At the SevenNet-l3i5+D3(BJ) (machine-learned potential) level, BaPtAs$_{2}$O$_{8}$ (space group #12) shows a min. optical phonon freq. at Γ (imag. as negative) of 56.22 cm⁻¹.